DFT results

Within r2SCAN, triclinic Na2S2O7 (space group No. 2) is found to have a Na rms displacement from equilibrium along a, ⟨u_a²⟩^(1/2), at 298 K of 0.141 Å, a b-axis RMS displacement of Na at 298 K of 0.153 Å, an rms vibrational amplitude of sodium in the c direction at 298 K of 0.149 Å, a S rms displacement from equilibrium along a, ⟨u_a²⟩^(1/2), at 298 K of 0.107 Å, a b-axis RMS displacement of S at 298 K of 0.107 Å and an rms vibrational amplitude of sulfur in the c direction at 298 K of 0.109 Å.